When an O atom (neighbours In at 2.08 Å (which has 5 O), In at 2.12 Å (4 O), In at 2.38 Å (4 O); H at 2.25 Å; 2.16 Å from the defect) at an O vacancy holding one H (charge -1; as H on metal; the missing O was bonded to 3 In and 1 Ga; nearest metals In at 1.6 Å, In at 1.8 Å, In at 2.2 Å, Zn at 3.5 Å and Ga at 3.6 Å) in amorphous InGaZnO4 is calculated with HSE06 on r2SCAN geometries (remark: such values missed their lab check; a learned potential made the glass; metals trap two of the electrons, and in HSE06 such forms are almost never as stable as charge +1), the NQCC C_Q for ¹⁷O is 5.14 MHz and the electric-field-gradient (EFG) asymmetry η is 0.35.
When an O atom (bonded to 3 In and 1 Ga at 1.94 to 2.29 Å) in a-InGaZnO (In:Ga:Zn = 2:2:1) (pristine, quenched model 3) is calculated with DFT (r2SCAN) (remark: such values missed their lab check; a learned potential made the glass; the sign means little, as η is near 1), the NQCC C_Q for ¹⁷O is 1.85 MHz and the electric-field-gradient (EFG) asymmetry η is 0.93.
When an O atom (bonded to 2 In and 1 Ga; 3.79 Å from the defect) at an O vacancy holding one H (charge -1; as H on metal; the missing O was bonded to 1 Ga and 2 Zn; nearest metals Zn at 1.6 Å, Ga at 1.6 Å, Zn at 2.2 Å, Zn at 2.6 Å and In at 3.3 Å) in amorphous In-Ga-Zn oxide (In:Ga:Zn = 2:1:1) is calculated with DFT (r2SCAN) (remark: such values missed their lab check; a learned potential made the glass; the structure isn't a minimum in HSE06; it may ionize in a larger cell; metals trap two of the electrons, and in HSE06 such forms are almost never as stable as charge +1), the NQCC C_Q for ¹⁷O is 4.98 MHz and the electric-field-gradient (EFG) asymmetry η is 0.69.
When an O atom (bonded to 1 In and 2 Ga; 1.71 Å from the defect) at interstitial H (charge +1; as a hydroxyl; nearest metals In at 2.5 Å, In at 2.7 Å, In at 2.7 Å, Ga at 2.8 Å and Ga at 2.9 Å) in amorphous In-Ga mixed oxide with a molar In-to-Ga ratio of 3:1 is calculated with HSE06 on r2SCAN geometries (remark: such values missed their lab check; a learned potential made the glass; includes a lasting rearrangement of the glass), the NQCC C_Q for ¹⁷O is -3.66 MHz.
When an O atom (bonded to 2 In and 2 Ga at 1.88 to 2.63 Å) in a-InGaZnO (In:Ga:Zn = 4:1:1) (pristine, quenched model 2) is calculated with DFT (r2SCAN) (remark: such values missed their lab check; a learned potential made the glass), the NQCC C_Q for ¹⁷O is 4.06 MHz and the electric-field-gradient (EFG) asymmetry η is 0.64.
When an O atom (bonded to 1 In, 1 Ga and 2 Zn at 1.94 to 2.18 Å) in amorphous In-Ga-Zn oxide (In:Ga:Zn = 1:3:2) (defect-free, quenched sample 2) is calculated with LAK on r2SCAN geometries (remark: such values missed their lab check; a learned potential made the glass), the NQCC C_Q for ¹⁷O is -1.28 MHz.
We ran HSE06 on r2SCAN geometries on an O atom (bonded to 1 Ga and 3 Zn; 3.46 Å from the defect) at an O vacancy holding one H (charge -1; as H on metal; the missing O was bonded to 4 Zn; nearest metals Zn at 1.5 Å, Zn at 1.7 Å, In at 2.1 Å, Zn at 2.7 Å and Zn at 3.3 Å) in a-InGaZnO (In:Ga:Zn = 1:1:4) (remark: such values missed their lab check; a learned potential made the glass; it may ionize in a larger cell; metals trap two of the electrons, and in HSE06 such forms are almost never as stable as charge +1) and found that its NQCC C_Q for ¹⁷O is 2.22 MHz.